compound; symmetry; case; theory; remark; result
LiRuF4; #14; -; r2SCAN meta-GGA; the magnetic order is undecided; net magnetic moment μ 0.2 μ_B/atom
Na2Ag2SnO4; #12; -; r2SCAN meta-GGA; -; atomic volume 15 A^3/atom
chalcopyrite BeCN2; -; -; r2SCAN meta-GGA; -; "volumetric mass density 3.34 g cm⁻³; energy above the convex hull of competing phases 130 meV atom⁻¹; cohesive energy 5.71 eV/atom"
NaAsF4; P21212; -; HSE06 hybrid DFT; -; calculated bandgap energy 6.4 eV
Cs2HgCl4; #139; -; r2SCAN meta-GGA; -; high-frequency dielectric constant ε_∞ (r2SCAN) 3.14
Mn2Ni4CuAl; I4/mmm; -; r2SCAN meta-GGA; -; "volumetric mass density 7.68 g cm⁻³; cohesive energy 4.37 eV/atom; density of states at the Fermi level 0.241 per eV per atom"
Li2W2O7; #12; -; GGA-PBE; -; "volumetric mass density 3.16 g cm⁻³; energy above the convex hull of competing phases 11 meV atom⁻¹; cohesive energy 6.03 eV/atom"
ordered Ba0.25Ca0.75O; #221; -; r2SCAN meta-GGA; -; net magnetic moment μ 0.0 μ_B/atom
KGeP; #186; -; HSE06 hybrid DFT; -; calculated direct gap E_g^dir 1.62 eV
CaIn2S4; P-3m1; gap: HSE06, wavelength: 589, thickness: 500; r²SCAN+rVV10 with independent particles and HSE06's gap, where absorption reaches 1 per μm; 0.78 eV above the gap; threshold energy hν for an absorption coefficient of 1 per micron 2.36 eV
TaW2; #164; -; r2SCAN meta-GGA; -; "volumetric mass density 18.45 g cm⁻³; cohesive energy 8.05 eV/atom; density of states at the Fermi level 0.40 per eV per atom"
Y2Os3B5; #5; -; GGA-PBE; -; atomic volume 14 A^3/atom